Computed values

Nb5Pd2 [I4/mmm], (100) surface, 4.9 Å film
functional: HSE06
work function Φ: 3.71 eV